[r²SCAN+rVV10] Y2CS (P63/mmc) (remark: doubtful: it includes the strain energy of another functional's geometry): formation energy per atom = -1.61 eV/atom
[DFT (r2SCAN)] In2Ir3V (P4/mmm): lattice parameter a = 2.937 Å, c-axis length = 11.02 Å, crystal density = 14.98 g/cm³, mean nearest-neighbour distance = 2.710 Å, minimum nearest-neighbour distance = 2.608 Å